We ran DFT (r2SCAN) on CuAl$_3$ (space group #25) (ISPIN = 1) and found that its formation energy is 0.02 eV per atom.
Experimentally, SiO2 (C2/c) has a formation enthalpy of -216.4 kcal/mol (coesite). When coesite (SiO2) (space group C2/c) is calculated with r2SCAN+rVV10, the formation energy is -3.05 eV per atom.
We ran r2SCAN+U+rVV10 on NiSeO$_4$ (space group #63) and found that its formation energy is -0.97 eV per atom.
When UPt2Si2 (space group P4/nmm) is calculated with DFT (r2SCAN), the formation energy is -0.97 eV per atom.
When La$_5$Y$_3$O$_{12}$ (space group #6) is calculated with hybrid DFT (HSE06), the formation energy is -3.57 eV per atom.
When GeSiO4 (space group C2221) is calculated with r2SCANh, the formation energy is -2.40 eV per atom.
When Li$_7$VAs$_4$ (space group #15) is calculated with r2SCAN+rVV10, the formation energy is -0.76 eV per atom.
We ran DFT (r2SCAN) on La$_2$C$_3$ (space group #220) and found that its formation energy is -0.30 eV per atom.
We ran DFT (r2SCAN) on DyGaO$_3$ (space group #185) and found that its formation energy is -3.02 eV per atom.
When Ti$_2$AuB (space group #63) is calculated with DFT (r2SCAN), the formation energy is -0.65 eV per atom.
We ran r2SCAN+rVV10 on CsK7Si8 (space group Pa-3) (no spin) and found that its formation energy is -0.11 eV per atom.
We ran r2SCAN+rVV10 on Hf3N4 (space group C2/m) and found that its formation energy is -1.94 eV per atom.
As measured, SiC (cubic, beta, F-43m) has a formation enthalpy of -65.3 kJ/mol (298.15 K). We ran DFT (r2SCAN) on SiC (space group #55) and found that its formation energy is -0.27 eV per atom.
We ran DFT (r2SCAN) on Ni$_2$PtTe$_2$ (space group #11) and found that its formation energy is -0.15 eV per atom.
When Li2V4O11 (space group C2/m) is calculated with r2SCAN+U+rVV10, the formation energy is -2.31 eV per atom.
When NaCu$_2$O$_4$ (space group #13) is calculated with DFT (r2SCAN), the formation energy is -0.75 eV per atom.